[TASK] Ga₄PBi₃ [P4̄3m]: D(E) averaged from about 0.2 eV below to about 0.2 eV above EF = 0.015 states/eV per atom
[r2SCAN+D3(BJ)] GaAlNBi [Pmn2₁], at the lattice parameters of GaAlNSb: D(E) averaged from about 0.2 eV below to about 0.2 eV above EF = 0.304 states/eV per atom
[PBEsol] NiAs-type MoN [P6₃/mmc], under +5.4% shear between [112̄0] and [11̄00]: D(E) averaged from about 0.2 eV below to about 0.2 eV above EF = 0.480 states/eV per atom, mean Fermi velocity ⟨vF⟩ = 6.753 10⁵ m/s, E_strained − E_unstrained = 17.27 meV/atom, shear stress = 10.64 GPa
[r2SCAN] Ba₂AuAg₃Pb₄ [P4̄m2]: D(E) averaged from about 0.2 eV below to about 0.2 eV above EF = 0.498 states/eV per atom
[vdW-DF3-opt1] Cu₂GeS₃ [Imm2], under biaxial strain of +1% in the (001) plane: D(E) averaged from about 0.2 eV below to about 0.2 eV above EF = 0.107 states/eV per atom
[MS-PBEl] Ni₃Sb [Pm3̄m]: D(E) averaged from about 0.2 eV below to about 0.2 eV above EF = 0.895 states/eV per atom, mean Fermi velocity ⟨vF⟩ = 2.710 10⁵ m/s
[rev-vdW-DF2] TaCo₂ [Fd3̄m], under 3 GPa pressure: D(E) averaged from about 0.2 eV below to about 0.2 eV above EF = 1.481 states/eV per atom, near-EF spin polarization = -6.59 %, largest local magnetic moment (spin contribution) = 0.151 μB
[PBEsol+SOC] Pd₆NiAl₂ [Fmmm]: D(E) averaged from about 0.2 eV below to about 0.2 eV above EF = 0.618 states/eV per atom